crystal & case & functional & remark & result \\
\hline
Mo(C$_{6}$H$_{6}$)$_{2}$/Si$_{2}$H$_{6}$ thermal ALD of Mo$_{3}$Si (Mo(C$_{6}$H$_{6}$)$_{2}$ dosed first) on Si-terminated Mo$_{3}$Si(110) & doses: 10 Pa for 2 s then 100 Pa for 10 s, with 5 s purges & a mean-field microkinetic model on rev-vdW-DF2 (worse than guessing on published processes) & this model missed its lab check; the model has no sink for the precursor's carbon, so any that stays limits growth; no growth of Mo3Si, with solid SiC favoured; that may be false, as this functional puts deposition too far uphill; the lack of growth may be false, as a ligand can't leave in the model & net Mo gain per ALD cycle at a substrate temperature of 100 °C 0.00 atoms/nm²; net Si gain per ALD cycle at a substrate temperature of 100 °C 0.00 atoms/nm² \\
thermal ALD of molybdenum films on Mo(110) from Mo(C$_{6}$H$_{6}$)(CO)$_{3}$, with H$_{2}$O$_{2}$ as the second reactant & doses: 10 Pa for 2 s then 100 Pa for 10 s, with 5 s purges & a mean-field microkinetic model on RPBE//rev-vdW-DF2 (worse than guessing on published processes) & this model missed its lab check; the model has no sink for the precursor's carbon, so any that stays limits growth; saturation is unsure, as dense layers rebuild the surface; unlimited, CVD-like growth from an endless supply of gas, with solid Mo2C favoured; the precursor alone deposits more if its residues can form a compound & net Mo gain per ALD cycle at a substrate temperature of 300 °C 630 atoms/nm²; net Mo gain per ALD cycle at a substrate temperature of 400 °C 120 atoms/nm² \\